Simulation summary

formula  symmetry  case  theory  result  experimental value
InGa2As3  Cm  Sn substituting for Ga (site 1 of 2), under +0.8% of biaxial strain in the (10-10) plane ({211} on the underlying cubic axes), 25% Sn  DFT-PBEsol  lattice parameter a 7.339 Å; b 4.137 Å; length of lattice vector c 10.17 Å; average nearest-neighbor distance at the 4-coordinate dopant site 2.658 Å; lattice volume change on a per-atom basis 3.908 %  -
W4Se7Te  P3m1, no. 156  point defect I_Se (site 2 of 7), 1 out of 21  PBE+D3(BJ)  lattice parameter a 3.308 Å; length of lattice vector c 26.00 Å; average nearest-neighbor distance at the 3-coordinate dopant site 2.760 Å; lattice volume change on a per-atom basis 0.802 %  -
intermetallic MgAu2Al  P63/mmc, no. 194  point defect Sn_Al, 1 out of 8  DFT-PBE  lattice parameter a 4.452 Å; length of lattice vector c 8.702 Å; average nearest-neighbor distance at the 6-coordinate dopant site 2.806 Å; lattice volume change on a per-atom basis 1.664 %  -
L12 Ni3Mn  Pm-3m  -  DFT-PBEsol  lattice parameter a 3.504 Å; calculated density 8.920 g/cm3; mean nearest-neighbour distance 2.477 Å; separation of the closest pair of atoms 2.477 Å  a = 3.58 Å (cP4)